DFT results

Formula & Space group & Case & Method & Remark & Result \\
\hline
amorphous HfO2 with 6.7 OH per nm² & - & N atom (bonded to 3 C, and to Hf of the surface) of intact adsorbed NMe3, coverage 0.84 per nm² & r2SCAN ΔSCF on r2SCAN+rVV10 geometries & not checked against measurements; one small patch, and a learned potential made the glass & core-level N 1s binding-energy shift (relative to N bonded to 3 C in gaseous NMe3) -0.10 eV; initial-state part of the N 1s shift (relative to N bonded to 3 C in gaseous NMe3) 1.39 eV; final-state (screening) part of the N 1s shift (relative to N bonded to 3 C in gaseous NMe3) -1.49 eV \\
wurtzite GaN & P63mc & interstitial Ga, charge +1, atom: N with 5 Ga at 2.01 to 2.10 Å, 2.1 Å from the defect & HSE06 ΔSCF on r2SCAN geometries & such values missed their lab check & N 1s core-level shift (CLS) referenced to the ideal bulk crystal 0.83 eV \\
bare Ru(0001) & - & N atom (in C6H18N3Ti; bonded to 2 C and Ti, and to Ru of the surface; one of 2 alike) of the adsorbed product of the step Ti(NMe2)4 → Ti(NMe2)3* + NMe2*, coverage 0.99 per nm² & RPBE ΔSCF on r2SCAN+rVV10 geometries & not checked against measurements; the product may have lower forms & Fermi-referenced N 1s BE plus the adsorbate-free surface's work function, minus the 1s BE of nitrogen bonded to 2 C and Ti in gas-phase TDMAT 0.60 eV \\
β-Si$_3$N$_4$ (0001) with surface densities of 6.0 nm⁻² for NH$_2$ and 6.0 nm⁻² for NH & - & N atom (in C6H18N3Sn; bonded to 2 C and Sn; accepting an H bond from N; one of 3 alike) of the adsorbed product of the step N-H* + Sn(NMe2)4 → N-Sn(NMe2)3* + HNMe2, coverage 0.67 per nm² & r2SCAN ΔSCF on r2SCAN+rVV10 geometries & not checked against measurements; the product may have lower forms & N 1s XPS peak shift in binding energy, referenced to the N site bonded to 2 C and Sn in the gas-phase TDMASn precursor -0.98 eV; initial-state contribution to the N 1s core-level shift relative to N bonded to 2 C and Sn in gas-phase Sn(NMe2)4 -0.15 eV; final-state (screening) part of the N 1s shift (relative to N bonded to 2 C and Sn in gaseous Sn(NMe2)4) -0.83 eV \\
(101) surface of α-cristobalite SiO$_2$ with a single-silanol density of 4.9 nm⁻² & - & N atom (in a molecule with no bond to the surface; bonded to 2 H and C; accepting an H bond from O, donating an H bond to O) of intact adsorbed BuNH2, coverage 0.61 per nm² & PBEsol ΔSCF on r2SCAN+rVV10 geometries & not checked against measurements & core-level N 1s binding-energy shift (relative to N bonded to 2 H and C in gaseous BuNH2) 0.55 eV \\